Calculated properties

Q: What does HSE06 give for a Si antisite on the N site in beta-Si<sub>3</sub>N<sub>4</sub> (on the N site with 3 Si neighbours at a mean 1.74 Å, net spin 1 μB at charge 0 and 0 μB at charge -1, in a metastable form at charge 0) (remark: one charge is never the lowest (negative U); such values missed their lab check)?
A: The PL band width W(0 K) for electron capture by the 0 state is 0.52 eV and the photoluminescence linewidth at 0 K for recombination of a valence-band hole with the defect in charge state -1 is 0.48 eV.

Task: estimate the r2SCAN result for Pt on Si's site next to Sn on Si's site in diamond cubic Si (Fd-3m) (net spin 1 μB at charge +1 and 0 μB at charge 0) (remark: the spin is unsure; such values missed their lab check).
Answer: PL band width W(0 K) for electron capture by the +1 state 0.10 eV

Q: What does r2SCAN give for Ir on Hf's site in monoclinic HfO2 (P21/c) (net spin 0 μB at charge -5 and 1 μB at charge -6, in a metastable form at charge -5) (remark: the same atoms are lower as another defect; an unsure charge correction; one charge would lose its carrier to a band; the host also self-traps holes; such values missed their lab check)?
A: The photoluminescence linewidth at 0 K for recombination of a valence-band hole with the defect in charge state -6 is 0.46 eV.

Task: estimate the r2SCAN result for interstitial Ta in 4H-SiC (P63mc) (net spin 1 μB at charge +4 and 0 μB at charge +3) (remark: the same atoms are lower as another defect; an unsure charge correction; one charge would lose its carrier to a band; such values missed their lab check).
Answer: PL band width W(0 K) for electron capture by the +4 state 0.33 eV

Task: estimate the HISS result for a Pd-on-Ga substitution in GaN (net spin 2 μB at charge +1 and 3 μB at charge 0) (remark: such values missed their lab check).
Answer: PL band width W(0 K) for electron capture by the +1 state 0.44 eV

Task: estimate the HISS result for Y on Si's site in alpha-quartz SiO2 (P3221) (net spin 2 μB at charge +1 and 1 μB at charge 0) (remark: it has rearranged away from the named sites; the same atoms are lower as another defect; such values missed their lab check).
Answer: PL band width W(0 K) for electron capture by the +1 state 0.62 eV